First-principles data

ZrP2 (space group Pnma), (010) surface, 5.2 Å film
functional: MACE-MPA-0 (machine-learned potential)
surface energy per unit area: 1.31 J/m2

cadmoselite (cadmium selenide), As_{Se}, on 1 of 18 sublattice sites
functional: PBE+D4
calculated maximum gap around the Fermi energy: 0.524 eV
calculated energy gap between occupied and unoccupied states: 0.000 eV
experiment: undoped CdSe (hexagonal, P63mc): band gap 1.7 eV

carbon (space group Fmmm, No. 69), free-standing 2D crystal, number of layers: 4
functional: rev-vdW-DF2
cleaving energy: 0.40 J/m2

SrAg2 (space group Imma)
functional: DFT (r2SCAN)
electronic DOS in a window of about ±0.4 eV centered on the Fermi energy: 0.357 states/eV per atom

Pd₂Sb₂SrZr (space group R3m, No. 160)
functional: SevenNet-0 (machine-learned potential)
heat of formation: -0.87 eV atom⁻¹

HfSe₆Sn₂ (space group C2/m, No. 12), Cuᵢ⁰, 27-atom cell, μi = μi(pure element)
functional: MACE-MPA-0+D3(BJ) (machine-learned potential)
E_form: -0.08 eV

BaO₆PbS (space group F4̄3m, No. 216)
functional: MACE-MPA-0 (machine-learned potential)
cell volume per atom: 16.8 Å³ per atom

AsIn₂P (space group P4̄m2, No. 115), In_{As}⁰, 32-atom cell, μi = μi(pure element)
functional: SevenNet-l3i5 (machine-learned potential)
E_form: 1.64 eV

AlAs₃GaIn, film, in (101̄0) orientation,, thickness t ≈ 7 Å (ordered-cell indices)
functional: DFT (LDA)
ionization energy: 5.04 eV

BRe₂ (space group I4/mcm, No. 140), (101) face, thickness t = 5.2 Å
functional: DFT (LDA)
average nearest-neighbour interatomic distance: 2.228 Å
slab thickness d between the centres of the outermost atoms: 3.634 Å
shortest nearest-neighbor distance: 2.188 Å

Al2AsSb (space group Cm)
functional: DFT-PBE
compression modulus: 56 GPa

AlCMoNb (space group P6̄m2, No. 187), V_{Nb}⁰, calculated in a cell of 32 atoms
functional: DFT-PBE
average outward displacement of the defect's nearest neighbors: -0.079 Å
greatest distance moved by any host atom: 0.085 Å

AsB₃BiSb (space group P3m1, No. 156), Se_{As}, on 1 of 4 sublattice sites
functional: SevenNet-l3i5 (machine-learned potential)
energy of substitution: -0.09 eV

Li4Au2GaPb (space group R3m), Sn substituting for Pb, 1 in 4
functional: SevenNet-0 (machine-learned potential)
energy of substitution: -0.52 eV

AlGa₄InN₆ (space group Cm, No. 8)
functional: DFT-PBE
mass density: 5.722 g/cm³
average nearest-neighbour interatomic distance: 1.954 Å
a: 5.652 Å
cell length b: 9.785 Å
cell length c: 5.297 Å
conventional-cell β: 90.06 deg

lithium iodide, film, in (110) orientation,, approximately 11 Å thick, with Cl on the outermost I sites
functional: HSE06@PBE
ionization energy: 5.37 eV

Se₄TiW (space group P6̄m2, No. 187)
functional: GFN1-xTB (tight binding)
cell volume per atom: 18.8 Å³ per atom

rhombohedral antimony selenide, free-standing 2D crystal, number of layers: 2
functional: DFT (LDA)
remark: doubtful: it includes the strain energy of another functional's geometry
cleaving energy: 0.30 J/m2

Al₆NbTa (space group C2/m, No. 12), Ta_{Al}⁰ (next to 8 Al, 2 Nb and 2 Ta), 24-atom cell, μi = μi(pure element)
functional: PET-MAD-S 1.6 (machine-learned potential)
E_form: 1.08 eV

Co₂Zr (space group Fd3̄m, No. 227), V_{Zr}⁰, calculated in a cell of 24 atoms
functional: DFT-PBEsol
average outward displacement of the defect's nearest neighbors: -0.057 Å
greatest distance moved by any host atom: 0.440 Å

Cd₂SSe (space group P3m1, No. 156), (112̄0) face, thickness t = 8.6 Å
functional: DFT (LDA)
calculated minimum direct band gap: 1.712 eV

MoN₄TaW₂ (space group Amm2, No. 38), C_{N} (next to 2 Ta and 4 W), doped with 25% carbon
functional: WC
electronic DOS in a window of about ±0.4 eV centered on the Fermi energy: 0.369 states/eV per atom

CoRuSi₂ (space group P2₁, No. 4), (001) face, thickness t = 9.1 Å
functional: DFT (LDA)
work function φ: 4.66 eV

MoS₄Ta (space group Pm, No. 6), free-standing 2D crystal, number of layers: 2
functional: DFT (LDA)
work function φ: 6.23 eV

wurtzite boron nitride, C_{N}, on 1 of 18 sublattice sites
functional: DFT-PBEsol
remark: doubtful: it includes the strain energy of another functional's geometry
energy of substitution: 5.19 eV

CGeSi₂ (space group R3m, No. 160), P_{C}, on 1 of 7 sublattice sites
functional: SCAN
electronic DOS in a window of about ±0.4 eV centered on the Fermi energy: 0.184 states/eV per atom

Al₃GaTi₂Zr₂ (space group P2/m, No. 10)
functional: DFT-PBE
mass density: 5.013 g/cm³
average nearest-neighbour interatomic distance: 2.912 Å
a: 5.835 Å
cell length b: 2.952 Å
cell length c: 8.247 Å
conventional-cell β: 90.05 deg

Pt4Se7Te, sheet
functional: DFT-PBEsol
remark: doubtful
ionization energy: 4.96 eV

LiNaSe (space group F4̄3m, No. 216), (110) face, thickness t = 9.2 Å
functional: DFT-PBE
remark: doubtful: the cells may differ in a second way, such as a distortion that only some of them made, so their differences needn't come from the stated change
ionization energy: 4.42 eV

InGaSb2 (space group P3m1), (11-20) surface, 6.8 Å film
functional: DFT-PBE
average nearest-neighbour interatomic distance: 2.728 Å
slab thickness d between the centres of the outermost atoms: 5.181 Å
shortest nearest-neighbor distance: 2.660 Å

MoNbW₂ (space group Imm2, No. 44)
functional: PET-OMAD-S (machine-learned potential)
heat of formation: -0.04 eV atom⁻¹

CdI2-type tin diselenide, free-standing 2D crystal, 1-layer
functional: DFT (LDA)
electron effective mass m*: 0.32 m_0